Mg8Ir2In [Cm] by r²SCAN => volume-normalized absorption cross section of a small nanosphere in water (400–700 nm) 16 μm²/μm³, volume-normalized absorption cross section of a small nanosphere in water (700–1350 nm) 4.4 μm²/μm³
Ti2NbMo2 [R-3m] by r²SCAN => volume-normalized absorption cross section of a small nanosphere in water (400–700 nm) 11 μm²/μm³, volume-normalized absorption cross section of a small nanosphere in water (700–1350 nm) 3.9 μm²/μm³
ZrAgSn2 [P4/nmm] by r²SCAN => volume-normalized absorption cross section of a small nanosphere in water (400–700 nm) 13 μm²/μm³, volume-normalized absorption cross section of a small nanosphere in water (700–1350 nm) 4.4 μm²/μm³
Nb5V2Mo4 [C2/m] by r²SCAN => volume-normalized absorption cross section of a small nanosphere in water (400–700 nm) 11 μm²/μm³, volume-normalized absorption cross section of a small nanosphere in water (700–1350 nm) 3.8 μm²/μm³
SrCaIrAl [R3m] by r2SCAN+rVV10 => volume-normalized absorption cross section of a small nanosphere in water (400–700 nm) 24 μm²/μm³, volume-normalized absorption cross section of a small nanosphere in water (700–1350 nm) 14 μm²/μm³
BaMg5Al2 [Immm] by r²SCAN => volume-normalized absorption cross section of a small nanosphere in water (400–700 nm) 12 μm²/μm³, volume-normalized absorption cross section of a small nanosphere in water (700–1350 nm) 4.5 μm²/μm³
Mg3Ag2 [I4/mmm] by r²SCAN => volume-normalized absorption cross section of a small nanosphere in water (400–700 nm) 10 μm²/μm³, volume-normalized absorption cross section of a small nanosphere in water (700–1350 nm) 3.7 μm²/μm³
BaC8 [P6/mmm] by r²SCAN => volume-normalized absorption cross section of a small nanosphere in water (400–700 nm) 59 μm²/μm³, volume-normalized absorption cross section of a small nanosphere in water (700–1350 nm) 6.2 μm²/μm³
Y4TiRh5 [P4/mmm] by r²SCAN => volume-normalized absorption cross section of a small nanosphere in water (400–700 nm) 18 μm²/μm³, volume-normalized absorption cross section of a small nanosphere in water (700–1350 nm) 6.4 μm²/μm³
TaMoFe4 [F-43m] by r²SCAN => volume-normalized absorption cross section of a small nanosphere in water (400–700 nm) 11 μm²/μm³, volume-normalized absorption cross section of a small nanosphere in water (700–1350 nm) 3.8 μm²/μm³
Y2Pd5Ga4 [Fmmm] by r²SCAN => volume-normalized absorption cross section of a small nanosphere in water (400–700 nm) 22 μm²/μm³, volume-normalized absorption cross section of a small nanosphere in water (700–1350 nm) 6.0 μm²/μm³
Sr2CoFeO6 [I4/mmm] by r2SCAN+U => volume-normalized absorption cross section of a small nanosphere in water (400–700 nm) 24 μm²/μm³, volume-normalized absorption cross section of a small nanosphere in water (700–1350 nm) 11 μm²/μm³
HoCoGa5 [P4/mmm] by r²SCAN => volume-normalized absorption cross section of a small nanosphere in water (400–700 nm) 9.2 μm²/μm³, volume-normalized absorption cross section of a small nanosphere in water (700–1350 nm) 5.2 μm²/μm³
FeRhSi [P4/nmm] by r²SCAN => volume-normalized absorption cross section of a small nanosphere in water (400–700 nm) 12 μm²/μm³, volume-normalized absorption cross section of a small nanosphere in water (700–1350 nm) 3.3 μm²/μm³
Sc2RuRh [Fm-3m] by r²SCAN => volume-normalized absorption cross section of a small nanosphere in water (400–700 nm) 18 μm²/μm³, volume-normalized absorption cross section of a small nanosphere in water (700–1350 nm) 7.0 μm²/μm³
Mg3IrIn [P2_1/m] by r²SCAN => volume-normalized absorption cross section of a small nanosphere in water (400–700 nm) 15 μm²/μm³, volume-normalized absorption cross section of a small nanosphere in water (700–1350 nm) 6.3 μm²/μm³
Zr3B4 [Immm] by r²SCAN => volume-normalized absorption cross section of a small nanosphere in water (400–700 nm) 13 μm²/μm³, volume-normalized absorption cross section of a small nanosphere in water (700–1350 nm) 6.8 μm²/μm³
Ru2GeSi [P4/mmm] by r²SCAN => volume-normalized absorption cross section of a small nanosphere in water (400–700 nm) 11 μm²/μm³, volume-normalized absorption cross section of a small nanosphere in water (700–1350 nm) 9.3 μm²/μm³
Tl3RhO6 [R-3] by r²SCAN => volume-normalized absorption cross section of a small nanosphere in water (400–700 nm) 12 μm²/μm³, volume-normalized absorption cross section of a small nanosphere in water (700–1350 nm) 3.0 μm²/μm³
In4Sb3P [Pmm2] by r2SCAN+rVV10 => volume-normalized absorption cross section of a small nanosphere in water (400–700 nm) 7.9 μm²/μm³, volume-normalized absorption cross section of a small nanosphere in water (700–1350 nm) 1.3 μm²/μm³
YMg4Al2 [Cmmm] by r²SCAN => volume-normalized absorption cross section of a small nanosphere in water (400–700 nm) 11 μm²/μm³, volume-normalized absorption cross section of a small nanosphere in water (700–1350 nm) 4.1 μm²/μm³
Ti3MoPt [Cmcm] by r²SCAN => volume-normalized absorption cross section of a small nanosphere in water (400–700 nm) 9.4 μm²/μm³, volume-normalized absorption cross section of a small nanosphere in water (700–1350 nm) 2.9 μm²/μm³
CuAs [P6_3/mmc] by r²SCAN => volume-normalized absorption cross section of a small nanosphere in water (400–700 nm) 13 μm²/μm³, volume-normalized absorption cross section of a small nanosphere in water (700–1350 nm) 1.9 μm²/μm³
Ni3Cu2Zn2 [C2/m] by r²SCAN => volume-normalized absorption cross section of a small nanosphere in water (400–700 nm) 19 μm²/μm³, volume-normalized absorption cross section of a small nanosphere in water (700–1350 nm) 4.7 μm²/μm³
MgNiAl4 [Pmma] by r²SCAN => volume-normalized absorption cross section of a small nanosphere in water (400–700 nm) 8.4 μm²/μm³, volume-normalized absorption cross section of a small nanosphere in water (700–1350 nm) 3.2 μm²/μm³
Zr4NbNi5Sn5 [R3m] by r²SCAN => volume-normalized absorption cross section of a small nanosphere in water (400–700 nm) 7.5 μm²/μm³, volume-normalized absorption cross section of a small nanosphere in water (700–1350 nm) 0.86 μm²/μm³
CaPtP [P2_13] by r²SCAN => volume-normalized absorption cross section of a small nanosphere in water (400–700 nm) 15 μm²/μm³, volume-normalized absorption cross section of a small nanosphere in water (700–1350 nm) 7.9 μm²/μm³
Ta6Si5 [Ibam] by r²SCAN => volume-normalized absorption cross section of a small nanosphere in water (400–700 nm) 12 μm²/μm³, volume-normalized absorption cross section of a small nanosphere in water (700–1350 nm) 4.8 μm²/μm³
Zr2Ir12Si7 [P-3] by r²SCAN => volume-normalized absorption cross section of a small nanosphere in water (400–700 nm) 11 μm²/μm³, volume-normalized absorption cross section of a small nanosphere in water (700–1350 nm) 3.4 μm²/μm³
YCoRu2C [P4/mmm] by r²SCAN => volume-normalized absorption cross section of a small nanosphere in water (400–700 nm) 11 μm²/μm³, volume-normalized absorption cross section of a small nanosphere in water (700–1350 nm) 4.8 μm²/μm³
Hf2ZrAl2 [P4/mbm] by r²SCAN => volume-normalized absorption cross section of a small nanosphere in water (400–700 nm) 17 μm²/μm³, volume-normalized absorption cross section of a small nanosphere in water (700–1350 nm) 7.6 μm²/μm³
Hf3CoAl3Si2 [P-62m] by r²SCAN => volume-normalized absorption cross section of a small nanosphere in water (400–700 nm) 11 μm²/μm³, volume-normalized absorption cross section of a small nanosphere in water (700–1350 nm) 4.2 μm²/μm³